Computed values

crystal; space group; case; functional; remark; result
In3Ga2AsSb4; P1; Mg substituting for In (next to 1 As and 3 Sb), 1 in 9; PET-MAD-S 1.6 (machine-learned potential); -; substitution energy -0.2 eV
Ni2AuIn2; P4/mbm; (1 0 0) face, film 10.3 angstroms in thickness; vdW-DF3-opt2; -; calculated energy gap 0.0 eV
Ru5Pt4; I4/mmm; Au substituting for Pt, 1 in 12; r2SCAN; -; mean density of states in a window of roughly ±0.4 eV centred on E_F 0.943 states/eV per atom
BaZn3Al4; P4/mmm; point defect Si_Al, 1/16 substitution; PBEsol; doubtful; substitution energy 0.2 eV
PtPdTe3Se; -; two-dimensional (2D) nanosheet; HSE06; doubtful; vacuum work function 5.2 eV
Rb2AuBi; Cmcm; Mn substituting for Au, 1 in 8; BEEF-vdW; doubtful: it includes the strain energy of another functional's geometry; substitution energy 1.6 eV
Ta3Nb4C7; R-3m; -; PET-MAD-S 1.6 (machine-learned potential); -; E_form -0.7 eV atom⁻¹
MgPd2Cu; -; slab cut parallel to the (110) plane, thickness ≈ 11 Å, Au substituted for the outermost Cu; OFR2; -; mean density of states in a window of roughly ±0.2 eV centred on E_F 0.251 states/eV per atom